1. LiBa4TaNb2O12 [I4/mmm]: LDA (remark: doubtful: it includes the strain energy of another functional's geometry) E_form -3.22 eV per atom